[GGA-PBEsol] Th2Cu [I4/mcm] (remark: doubtful): electronic DOS in a window of about ±0.2 eV centered on the Fermi energy = 1.112 states/eV per atom
[GGA-PBE] RuCoNiSi6 [P3m1], -1.5% uniaxial strain along [0001]: electronic DOS in a window of about ±0.2 eV centered on the Fermi energy = 0.372 states/eV per atom, strain energy per atom = 1.695 meV/atom, uniaxial stress (+ tensile, − compressive) = -2.816 GPa
[GGA-PBE] GeV2Te4 [I-4m2], lattice fixed to that of GeSb2Te4: electronic DOS in a window of about ±0.2 eV centered on the Fermi energy = 0.617 states/eV per atom, electron spin polarization in an energy window around EF = 98.09 %, largest on-site spin moment = 2.778 Bohr magnetons
[TPSS] C54 TiSi2 [Fddd], P = 9 GPa: electronic DOS in a window of about ±0.2 eV centered on the Fermi energy = 0.348 states/eV per atom